- ZnO(10-10) (wurtzite), fluorinated, 11.9 F per square nanometre, surface Zn atom (bonded to 2 O and 2 F, and to Cl of the adsorbate; 2.6 Å below the adsorbate-free surface's top heavy atom) beside intact adsorbed MoO2Cl2, coverage = 0.75/nm2: PBEsol ΔSCF on r²SCAN+rVV10 geometries (remark: its lab check passed, but had no case like this; the surface is metastable, as it has a lower form; partly dissociated, with a bond stretched by over 18%; its calibration, in a metal, may not carry over; at best metastable, as a reacted form is lower; a bond of the surface opens) core-level Zn 2p3/2 binding energy (from the vacuum level of the adsorbate-free surface, calibrated to one measured line) 1028.17 eV